BaSrScTaO6 [P4/nmm]; r2SCAN0 (remark: doubtful: it includes the strain energy of another functional's geometry); energy relative to the F-43m order -5.467 meV/atom
MoCrO6 [Amm2], (001) biaxial strain, ε = -1.5%; MACE-MPA-0 (machine-learned potential) (remark: doubtful: it relaxed to a cell whose proportions differ from the given one's by over 8%); energy relative to the unstrained cell 2.177 meV/atom; mean in-plane stress, positive in tension -1.468 GPa
lithium thiophosphate (Li3PS4) [I-42m]; PET-MAD-S 1.6+D3(BJ) (machine-learned potential); formation energy -1.2 eV/atom
ordered Ba4PbAs0.5P0.5 [Amm2]; MACE-MPA-0 (machine-learned potential); lowest optical phonon at the zone centre (negative if imaginary) -35.16 cm⁻¹